the reaction HCOOH* → HCOO* + H* on Ru(0001) precovered with 1.3 hfac per nm² (1.59 nm² cell, hfac: hexafluoroacetylacetonate) was studied in rev-vdW-DF2 (remark: not checked against measurements; an adsorbed state may be short-lived), where its reaction energy with each species adsorbed separately equals -0.89 eV.
Within rev-vdW-DF2//r²SCAN+rVV10, the etch step (*O)2SiF2 + CF3(g) → (*O)SiF2• + *OCF3 (CF3• breaking the Si-O back bond, from the O side; once the site has reacted with 1 HF) on α-cristobalite SiO2(101) with a surface fluorine density of 4.9 nm⁻² (1.63 nm² cell) (remark: not checked against measurements; other bonds change too) is found to have a product energy relative to the separated reactants of -0.02 eV.
Within r²SCAN+rVV10//rev-vdW-DF2, the reaction AlH2(acac)* → AlH2* + acac* on Al/Cu-terminated η2-CuAl(001) (axes b < c < a) (acac: acetylacetonate) (remark: this method puts whole depositions too far uphill) is found to have a reaction energy with each species adsorbed separately of 0.91 eV.
Within rev-vdW-DF2, RhCl(CO)2* → RhCl(CO)* + CO* on Rh(100) (remark: this method puts whole depositions too far uphill) is found to have a reaction energy with each species adsorbed separately of -0.35 eV.